DFT results

Formula & Symmetry & System & Functional & Remark & Result \\
\hline
Ca$_2$SnO$_4$ & Pbam, #55 & - & r2SCAN & - & formation enthalpy -2.73 eV/atom \\
Hf$_3$PTe$_3$ & P2$_1$/m, #11 & neutral tellurium interstitial, 28-atom cell & r2SCAN & - & largest displacement magnitude among host-lattice atoms 2.470 Å \\
InGaAl2P4 & I-42m & neutral Ga-on-Al antisite, 40-atom cell & HSE06 & - & theoretical largest gap near E$_F$ 2.333 eV; theoretical HOMO-LUMO gap 2.333 eV \\
Sc$_6$MoAs$_2$ & P$\bar{6}$2m, #189 & substitutional tantalum on the scandium site (12-fold site), 1 in 18 & r2SCAN+rVV10 & - & average DOS within approximately ±0.4 eV of the Fermi level 0.669 states/eV per atom \\
LaZnGe2 & Cmcm & - & HSE06 & - & theoretical band gap E$_g$ 0.00 eV \\
AgPd$_{11}$Cu$_4$B$_2$ & Pm, #6 & close pair & r2SCAN & doubtful: the cells may differ in a second way, such as a distortion that only some of them made, so their differences needn't come from the stated change & average DOS within approximately ±0.4 eV of the Fermi level 0.420 states/eV per atom; pair association energy (negative favors association) -0.254 eV \\
Cs$_5$F$_4$Cl & C2/m, #12 & (1 0 0) facet, 12.5 Å film & LDA & doubtful: it includes the strain energy of another functional's geometry & surface energy 0.28 J/m² \\
ScZr$_2$Al$_3$ & Imma, #74 & - & optB88-vdW & - & average DOS within approximately ±0.4 eV of the Fermi level 0.775 states/eV per atom \\